First-principles data

At the HSEsol level, the (10-11) surface of Fe5Al2 [R-3m] (10.2 Å film) (remark: doubtful) shows an E_vac − EF of 4.00 eV.
At the DFT-LDA level, NiSi2 [Fm-3m] shows an electronic DOS in a window of about ±0.4 eV centered on the Fermi energy of 0.329 states/eV per atom.
At the hybrid DFT (HSE06) level, Zn2InSiAs4 [Fmm2] shows a computed energy gap of 0.00 eV.
According to SevenNet-l3i5 (machine-learned potential), Rh8Cu [I4/mmm] has a volume of 14.0 Å^3/atom.
At the r2SCAN+SOC level, a (101) slab of Mg2Y3Sc [P4/mmm] (3.5-Å-thick slab) shows an electronic DOS in a window of about ±0.2 eV centered on the Fermi energy of 2.165 states/eV per atom.
At the vdW-DF-cx level, Sr5CaAs4P2 [Amm2] (remark: doubtful: the gap is so narrow that the bands may be crossed or inverted) shows a computed energy gap of 0.08 eV.
At the hybrid DFT (HSE06) level, the (100) surface of Zr2PtGe2 [P4/mbm] (13.1 Å film) shows an electronic DOS in a window of about ±0.2 eV centered on the Fermi energy of 0.362 states/eV per atom.
According to DFT (PBEsol), MgLaSn [Fmmm] (remark: doubtful: it relaxed to a cell whose proportions differ from the given one's by over 8%) has a bulk modulus B of 54 GPa.
At the DFT (PBEsol) level, a neutral O interstitial in Ti6Bi2N [P-3m1] (27-atom cell, from the pure elements) shows a formation enthalpy of -4.21 eV.
At the DFT (r2SCAN) level, a (001) slab of Sc2ZnN [Cmcm] (4.4-Å-thick slab) shows an E_vac − EF of 2.96 eV.
According to DFT (PBEsol), Ru substituting for Ta in M-YTaO4 [C2/c] (1 in 4) has a substitutional energy of 7.97 eV.
According to DFT (PBEsol), neutral Cu on the In site (site 1 of 2) in Au12CuIn3 [P4/mmm] (calculated in a cell of 32 atoms) has an electronic DOS in a window of about ±0.4 eV centered on the Fermi energy of 0.326 states/eV per atom.